compound, case, method, remark, favoured charge state with the Fermi energy at the 4H-SiC VBM [e], equilibrium defect charge with E_F aligned to the bottom of the conduction band of 4H-SiC [e]
a Si vacancy with N in place of C beside it near the interface of SiO2 on the polar faces of 4H-SiC, "3.2 Å into the 4H-SiC from interface 1, the Si face, (0001), of 4H-SiC against SiO2", TASK, one site in one model; shallow levels aren't counted; a broken-symmetry spin state, 0.00, -3